DFT results

## Pd2AuSn (Fm-3m)
r2SCAN results
elastic constant (C11): 157 GPa
elastic constant (C12): 156 GPa
elastic constant (C44): 55.8 GPa